* Pd6NiIn2 intermetallic [C2/m]: PBEsol mean distance from the Ni site to its 14 nearest neighbours 2.873 Å